DFT results

molybdenum vanadium telluride MoVTe₄ (P6̄m2, no. 187), -1.5% uniaxial deformation along [11̄00] by r2SCAN+rVV10 → calculated band gap 0.21 eV
ZrNi₂In intermetallic (P6₃/mmc, no. 194) by PBEsol → phonon-limited resistivity at 300 K 18.6 μΩ cm
HfTiMoPt intermetallic (I4/mmm, no. 139) by HISS → volume 16.8 Å³/atom
barium strontium tungsten oxide Ba₂SrWO₆ (I4/m, no. 87) by PET-OMAD-S (machine-learned potential) → volume 15.6 Å³/atom
SrLa₂Cu intermetallic (P4mm, no. 99) by HSE03 → density of states within about 0.2 eV of the Fermi level 1.021 states/eV per atom, mean Fermi velocity 2.645 10⁵ m/s
LaOsSi3 (I4mm) by MACE-MPA-0 (machine-learned potential) → lowest optical phonon at the zone centre (negative if imaginary) 100.8 cm⁻¹
zinc-blende BeSe (F4̄3m, no. 216), +1.5% [001]/[110] shear strain by r2SCAN → energy relative to the unstrained cell 0.849 meV/atom, shear stress 1.049 GPa
ZnGa4P4S (R3m) by PBEsol → lowest optical phonon at the zone centre (negative if imaginary) 54.60 cm⁻¹
Ba2MgS3 (Immm) by PBEsol → calculated band gap 2.00 eV
LaYAl₂ intermetallic (Amm2, no. 38) by LAK → formation energy -0.47 eV/atom
hafnium copper silicide HfCuSi₂ (P4/nmm, no. 129), +2.4% biaxial strain parallel to (001), zero out-of-plane strain by optB88-vdW → density of states within about 0.2 eV of the Fermi level 0.421 states/eV per atom
Cr3Si-type Nb₃Rh, -0.75% isotropic strain within the (001) plane by PBEsol → lowest optical phonon at the zone centre (negative if imaginary) 105.8 cm⁻¹
InAl2P2As (I-4m2) by PET-OMAD-S (machine-learned potential) → elastic constant C44 44.96 GPa, Poisson's ratio (Hill average) 0.292, Vickers hardness (empirical estimate) 5.198 GPa, longitudinal speed of sound in a polycrystal 5.623 km/s, transverse speed of sound in a polycrystal 3.046 km/s, elastic Debye temperature 356.9 K
LaZnAsN (R3m, no. 160) by r2SCAN+D3(BJ)-ATM+SOC → volume 20.5 Å³/atom
BaCa₂SrNb₂O₉ (P3̄m1, no. 164) by r2SCAN → formation energy -3.08 eV/atom
ordered Cd₀.₆Zn₀.₄Te (I4̄m2, no. 119) by PBEsol → elastic constant C13 37.82 GPa, elastic constant C33 60.33 GPa, elastic constant C44 22.48 GPa, Poisson's ratio (Hill average) 0.332, longitudinal speed of sound in a polycrystal 3.407 km/s, transverse speed of sound in a polycrystal 1.708 km/s